Calculated properties

[r2SCAN meta-GGA] Ti3Ta3Pt2 in R32: elastic constant C11 = 347 GPa, elastic constant C12 = 130 GPa, elastic constant C13 = 149 GPa, elastic constant C33 = 332 GPa, elastic constant C44 = 126 GPa, elastic constant C14 = 25.1 GPa